Simulation summary

compound & system & theory & remark & result \\
\hline
interstitial N at the coincidence interface of Si-terminated CoSi2(111) with two sheets of graphene & one solute atom in 1.10 nm², cells matched 3:7 at the surfaces, in-plane twist 10.9°, graphene strains 0.1% and 0.1% & rev-vdW-DF2 & the same calculation in r2SCAN missed its lab check; an idealized interface, with no sites tried inside the graphene & Rice-Wang change in the work of separation per solute atom (negative if embrittling) (solute on the graphene fracture surface) 3.93 eV \\
Ag at the Σ7 (111) twist grain boundary in fcc Cu & one solute atom per 1.16 nm² & r²SCAN & only its sign was checked against measurements & Rice-Wang change in the work of separation per solute atom (negative if embrittling) (solute at its most stable site on either fracture surface) -0.42 eV; change in the work of separation per area (solute at its most stable site on either fracture surface) -0.06 J/m² \\
S substituting for Co at the Σ11 (113)[1-10] symmetric tilt grain boundary in fluorite CoSi2 & one solute atom per 0.94 nm² & r²SCAN & not checked against measurements; the host has moments that may be an artifact; the fracture surfaces are metastable & Rice-Wang change in the work of separation per solute atom (negative if embrittling) (solute at its most stable site on either fracture surface) -2.12 eV; change in the work of separation per area (solute at its most stable site on either fracture surface) -0.36 J/m²; free-surface segregation energy from a substitutional site in bulk CoSi2 (negative if bound) (solute at its most stable site on either fracture surface) -2.99 eV \\
Co substituting for Al at the Σ3 (112)[1-10] symmetric tilt grain boundary in NiAl with the CsCl structure & Γ = 1/0.80 atoms/nm² & PBEsol & not checked against measurements & Rice-Wang change in the work of separation per solute atom (negative if embrittling) (solute at its most stable site on either fracture surface) 0.33 eV \\
P substituting for Co at the coincidence interface of Si-terminated CoSi2(111) with β-Si3N4(0001) & one solute per 0.49 nm² of interface, lattice-matched at 4:1 surface cells with a 0° twist, mismatch strain of -1.2% and -1.2% taken up by Si3N4 & r²SCAN & this method missed its lab check; an idealized interface, with no sites tried inside the Si3N4; the fracture surfaces are metastable & Rice-Wang change in the work of separation per solute atom (negative if embrittling) (solute on the CoSi2 fracture surface) -0.37 eV; change in the work of separation per area (solute on the CoSi2 fracture surface) -0.12 J/m² \\
F at the Ir(111)/α-quartz SiO2(0001) coincidence interface with O-terminated SiO2 & one solute per 0.83 nm² of interface, lattice-matched at 13:4 surface cells with a 13.9° twist, mismatch strain of -0.4% and -0.4% taken up by SiO2 & r²SCAN & this method missed its lab check; an idealized interface, with no sites tried inside the SiO2; the partner has distorted; a lower, rearranged form isn't counted; the fracture surfaces are metastable; the bare oxygen-rich face may have a lower form & Rice-Wang change in the work of separation per solute atom (negative if embrittling) (solute on the Ir fracture surface) -0.40 eV; change in the work of separation per area (solute on the Ir fracture surface) -0.08 J/m² \\
Cu segregant at the Ta-terminated Rh(111)/WC-type TaN(0001) coincidence interface & one solute per 1.00 nm² of interface, lattice-matched at 16:13 surface cells with a 13.9° twist, mismatch strain of 1.5% and 1.5% taken up by TaN & RPBE & the same calculation in r2SCAN missed its lab check; an idealized interface, with no sites tried inside the TaN; the conductor would break within itself first & Rice-Wang change in the work of separation per solute atom (negative if embrittling) (solute on the TaN fracture surface) -0.49 eV \\
Th at the Σ3 symmetric tilt boundary with (112) boundary plane and [1-10] tilt axis in fcc Ir & Γ = 1/0.72 atoms/nm² & r²SCAN & only its sign was checked against measurements & Rice-Wang change in the work of separation per solute atom (negative if embrittling) (solute left where the cleavage finds it) -2.39 eV; change in the work of separation per area (solute left where the cleavage finds it) -0.53 J/m² \\
Co at a Σ = 7 (0001) twist boundary in hcp Ru & Γ = 1/1.33 atoms/nm² & RPBE & only its sign in r2SCAN was checked against measurements & Rice-Wang change in the work of separation per solute atom (negative if embrittling) (solute at its most stable site on either fracture surface) -0.02 eV \\
substitutional S on the Al site at the NiAl(110)/Ru(0001) coincidence interface & one solute per 0.93 nm² of interface, lattice-matched at 8:15 surface cells with a 30° twist, mismatch strain of -0.2% and -2.2% taken up by Ru & RPBE & the same calculation in r2SCAN missed its lab check; an idealized interface, with no sites tried inside the Ru; the conductor would break within itself first & Rice-Wang change in the work of separation per solute atom (negative if embrittling) (solute on the Ru fracture surface) -1.98 eV \\
interstitial C at the coincidence interface of Si-terminated NiSi2(111) with Ti-terminated TiN(111) & one solute atom per 0.88 nm², matched at 7:12 surface cells, rotated by 10.9°, TiN strained by -2.8% and -2.8% & r²SCAN & this method missed its lab check; an idealized interface, with no sites tried inside the TiN; the conductor would break within itself first & Rice-Wang change in the work of separation per solute atom (negative if embrittling) (solute on the NiSi2 fracture surface) 1.05 eV; change in the work of separation per area (solute on the NiSi2 fracture surface) 0.19 J/m² \\
NiAl(110)/3C-SiC(111) CSL heterointerface (Si-terminated SiC) with interstitial O & one solute per 1.16 nm² of interface, lattice-matched at 10:14 surface cells with a 10.9° twist, mismatch strain of 1.4% and -0.6% taken up by SiC & r²SCAN & this method missed its lab check; an idealized interface, with no sites tried inside the SiC & Rice-Wang change in the work of separation per solute atom (negative if embrittling) (solute on the NiAl fracture surface) 0.75 eV; change in the work of separation per area (solute on the NiAl fracture surface) 0.10 J/m² \\
substitutional W on Si sites at the (112)[1-10] symmetric tilt grain boundary of C11b-MoSi2 & Γ = 1/0.82 atoms/nm² & RPBE & not checked against measurements & Rice-Wang change in the work of separation per solute atom (negative if embrittling) (solute at its most stable site on either fracture surface) 0.13 eV \\
t-WSi2(110)/Si-terminated 3C-SiC(111) coincidence interface containing interstitial C & one solute per 0.71 nm² of interface, lattice-matched at 4:9 surface cells with a 0.2° twist, mismatch strain of -1.7% and -2.5% taken up by SiC & r²SCAN & this method missed its lab check; an idealized interface, with no sites tried inside the SiC; includes a transfer of charge that parted faces wouldn't have & Rice-Wang change in the work of separation per solute atom (negative if embrittling) (solute on the SiC fracture surface) 0.17 eV; change in the work of separation per area (solute on the SiC fracture surface) 0.04 J/m² \\
interstitial hydrogen at the (210)[001] Σ5 symmetric tilt grain boundary of fluorite NiSi2 & Γ = 1/1.30 atoms/nm² & PBEsol & not checked against measurements; the cut leaves faces that lie above the crystal's plain ones & Rice-Wang change in the work of separation per solute atom (negative if embrittling) (solute left where the cleavage finds it) -0.37 eV \\
Sn at the Cu(111)/Ru(0001) coincidence interface & one solute per 0.72 nm² of interface, lattice-matched at 13:12 surface cells with a 16.1° twist, mismatch strain of -2.7% and -2.7% taken up by Ru & PBEsol & the same calculation in r2SCAN missed its lab check; an idealized interface, with no sites tried inside the Ru; the conductor would break within itself first & Rice-Wang change in the work of separation per solute atom (negative if embrittling) (solute on the Cu fracture surface) -1.04 eV \\
O at the Mo(110)/Ti(0001) coincidence interface & one solute per 1.05 nm² of interface, lattice-matched at 15:14 surface cells with a 0.4° twist, mismatch strain of 1.4% and -0.6% taken up by Ti & RPBE & the same calculation in r2SCAN missed its lab check; an idealized interface, with no sites tried inside the Ti; the partner has distorted; a lower, rearranged form isn't counted; the host has moments that may be an artifact & Rice-Wang change in the work of separation per solute atom (negative if embrittling) (solute on the Mo fracture surface) 0.20 eV \\
ruthenium at the coincidence-lattice interface of molybdenum (110) with the (0001) face of β-phase Si3N4 & one solute per 1.05 nm² of interface, lattice-matched at 15:2 surface cells with a 19.5° twist, mismatch strain of 3.6% and 1.5% taken up by Si3N4 & r²SCAN & this method missed its lab check; an idealized interface, with no sites tried inside the Si3N4; the fracture surfaces are metastable; includes a transfer of charge that parted faces wouldn't have & Rice-Wang change in the work of separation per solute atom (negative if embrittling) (solute on the Si3N4 fracture surface) 1.40 eV; change in the work of separation per area (solute on the Si3N4 fracture surface) 0.21 J/m² \\
Ru(0001)/Ti(0001) coincidence interface with a solute O atom & one solute per 1.01 nm² of interface, lattice-matched at 16:13 surface cells with a 13.9° twist, mismatch strain of 2.2% and 2.2% taken up by Ti & r²SCAN & this method missed its lab check; an idealized interface, with no sites tried inside the Ti; a lower structure may exist; the conductor would break within itself first & Rice-Wang change in the work of separation per solute atom (negative if embrittling) (solute on the Ru fracture surface) 1.67 eV; change in the work of separation per area (solute on the Ru fracture surface) 0.26 J/m² \\
As substituting for Si at the coincidence interface of C54 TiSi2(001) with Ru(0001) & one solute per 0.79 nm² of interface, 1:3 commensurate surface cells, twist angle 29.9°, in-plane strains of 2% and 1.4% in Ru, axes chosen so that a < b < c & PBEsol & the same calculation in r2SCAN missed its lab check; an idealized interface, with no sites tried inside the Ru; the conductor would break within itself first & Rice-Wang change in the work of separation per solute atom (negative if embrittling) (solute on the TiSi2 fracture surface) -0.37 eV \\
Cu-doped Σ5 (310)[001] symmetric tilt grain boundary of bcc Mo & Γ = 1/0.78 atoms/nm² & r²SCAN & only its sign was checked against measurements & Rice-Wang change in the work of separation per solute atom (negative if embrittling) (solute at its most stable site on either fracture surface) -1.08 eV; change in the work of separation per area (solute at its most stable site on either fracture surface) -0.22 J/m² \\
Ti substituting for Al at the Σ3 (111)[1-10] symmetric tilt grain boundary in IrAl with the CsCl structure & Γ = 1/0.62 atoms/nm² & RPBE & not checked against measurements; the fracture surfaces are metastable & Rice-Wang change in the work of separation per solute atom (negative if embrittling) (solute left where the cleavage finds it) 0.71 eV \\
interstitial N at the coincidence interface of B20 CoSi(001) with Ta-terminated WC-type TaN(0001) & one solute atom per 1.54 nm², matched at 8:21 surface cells, rotated by 0°, TaN strained by -0.5% and -1.5% & r²SCAN & this method missed its lab check; an idealized interface, with no sites tried inside the TaN; the host has moments that may be an artifact; the interface was relaxed in a higher electronic state; the conductor would break within itself first & Rice-Wang change in the work of separation per solute atom (negative if embrittling) (solute on the TaN fracture surface) -1.83 eV; change in the work of separation per area (solute on the TaN fracture surface) -0.19 J/m² \\
Ti at the Σ11 (113)[1-10] symmetric tilt grain boundary in fcc Rh & one solute atom per 0.84 nm² & PBEsol & only its sign in r2SCAN was checked against measurements & Rice-Wang change in the work of separation per solute atom (negative if embrittling) (solute left where the cleavage finds it) 0.06 eV \\
H at the coincidence interface of Mo(110) with Si-terminated 3C-SiC(111) & one solute atom per 0.84 nm², matched at 6:5 surface cells, rotated by 19.5°, SiC strained by 2.3% and 0.2% & r²SCAN & this method missed its lab check; an idealized interface, with no sites tried inside the SiC; includes a transfer of charge that parted faces wouldn't have & Rice-Wang change in the work of separation per solute atom (negative if embrittling) (solute on the SiC fracture surface) -1.39 eV; change in the work of separation per area (solute on the SiC fracture surface) -0.26 J/m² \\
nitrogen at the coincidence-lattice interface of iridium (111) with the (0001) face of β-phase Si3N4 & one solute per 1.60 nm² of interface, lattice-matched at 25:3 surface cells with a 30° twist, mismatch strain of 3.2% and 3.2% taken up by Si3N4 & r²SCAN & this method missed its lab check; an idealized interface, with no sites tried inside the Si3N4; includes a transfer of charge that parted faces wouldn't have & Rice-Wang change in the work of separation per solute atom (negative if embrittling) (solute on the Si3N4 fracture surface) 1.22 eV; change in the work of separation per area (solute on the Si3N4 fracture surface) 0.12 J/m² \\
Mg-for-Si substitution at the (110) twin interface in MnP-type NiSi & Γ = 1/0.68 atoms/nm² & PBEsol & not checked against measurements; the fracture surfaces are metastable & Rice-Wang change in the work of separation per solute atom (negative if embrittling) (solute left where the cleavage finds it) -0.49 eV \\
interstitial C at the metastable form of the coincidence interface of Al-terminated θ-CuAl2(001) with Ta-terminated WC-type TaN(0001) & one solute per 1.08 nm² of interface, lattice-matched at 3:15 surface cells with a 15° twist, mismatch strain of 0.1% and -3.7% taken up by TaN & PBEsol & the same calculation in r2SCAN missed its lab check; an idealized interface, with no sites tried inside the TaN; the clean interface may be only metastable; the conductor would break within itself first; the fracture surfaces are metastable & Rice-Wang change in the work of separation per solute atom (negative if embrittling) (solute on the TaN fracture surface) -0.96 eV \\
interstitial N at the (011) twin boundary in C54 TiSi2 & one solute atom per 1.13 nm², with a the shortest axis and c the longest & r²SCAN & not checked against measurements; the fracture surfaces are metastable & Rice-Wang change in the work of separation per solute atom (negative if embrittling) (solute left where the cleavage finds it) -1.40 eV; change in the work of separation per area (solute left where the cleavage finds it) -0.20 J/m²; free-surface segregation energy from an interstitial site in bulk TiSi2 (negative if bound) (solute left where the cleavage finds it) -1.70 eV \\
Mo substituting for Rh at the Σ3 (112)[1-10] symmetric tilt grain boundary in CsCl-type RhAl & one solute atom per 0.87 nm² & r²SCAN & not checked against measurements & Rice-Wang change in the work of separation per solute atom (negative if embrittling) (solute left where the cleavage finds it) 0.89 eV; change in the work of separation per area (solute left where the cleavage finds it) 0.16 J/m²; free-surface segregation energy from a substitutional site in bulk RhAl (negative if bound) (solute left where the cleavage finds it) 0.63 eV \\
Mo segregant at the Al-terminated Rh(111)/α-Al2O3(0001) coincidence interface & one solute per 0.75 nm² of interface, lattice-matched at 3:1 surface cells with a 30° twist, mismatch strain of -2.2% and -2.2% taken up by Al2O3 & r²SCAN & this method missed its lab check; an idealized interface, with no sites tried inside the Al2O3; the cell's two interfaces act on each other across the thin layer; the host has moments that may be an artifact & Rice-Wang change in the work of separation per solute atom (negative if embrittling) (solute on the Rh fracture surface) -0.08 eV; change in the work of separation per area (solute on the Rh fracture surface) -0.02 J/m² \\
interstitial F at the coincidence interface of Al3Sc(111) with two sheets of graphene & one solute atom in 0.87 nm², cells matched 3:16 at the surfaces, in-plane twist 30°, graphene strains 1.8% and 1.8% & rev-vdW-DF2 & the same calculation in r2SCAN missed its lab check; an idealized interface, with no sites tried inside the graphene & Rice-Wang change in the work of separation per solute atom (negative if embrittling) (solute on the graphene fracture surface) 3.52 eV \\